Calculated properties

When an O atom (bonded to 2 Ga and 1 Zn; 3.03 Å from the defect) at interstitial H (charge +1; as a hydroxyl; nearest metals Ga at 2.4 Å, Ga at 2.6 Å, In at 2.6 Å, Ga at 2.8 Å and Ga at 2.9 Å) in amorphous phase of In-Ga-Zn-O with 1:4:1 cation stoichiometry is calculated with r2SCAN meta-GGA (remark: such values missed their lab check; a learned potential made the glass; includes a lasting rearrangement of the glass; the sign means little, as η is near 1), the quadrupole coupling C_Q of ¹⁷O is 4.38 MHz and the field-gradient asymmetry η is 0.93. We ran LAK on r2SCAN geometries on an O atom (neighbours Ga at 2.00 Å (which has 6 O), In at 2.17 Å (4 O), In at 2.21 Å (5 O), Ga at 2.23 Å (4 O); 2.57 Å from the defect) at an O vacancy holding one H (charge +1; as H on metal; the missing O was bonded to 2 In and 1 Ga; nearest metals Ga at 1.9 Å, In at 2.1 Å, In at 2.7 Å, In at 3.5 Å and In at 3.6 Å) in amorphous InGaZnO4 (remark: such values missed their lab check; a learned potential made the glass) and found that its quadrupole coupling C_Q of ¹⁷O is 3.34 MHz and its field-gradient asymmetry η is 0.37.